Calculated properties

ωB97M-V/SMD//B3LYP-D4 with no outer waters predicts that [MoO₂(C₆H₅O)(OH)(H₂O)₂] dissolved in water (distorted octahedral, singlet, ligand bound by 1 phenolic O; ligand, in any protonation state: phenolate) has an IAO partial charge of Mo of 1.87 e, an intrinsic atomic orbital charge on the phenolate ligand of -0.46 e, a mean intrinsic atomic orbital (IAO) charge per oxo group of -0.62 e, an IAO partial charge of the OH ligand of -0.42 e, an IAO charge per coordinated H2O (avg.) of 0.12 e and a partial charge on the most positive H atom from intrinsic atomic orbital analysis of 0.431 e.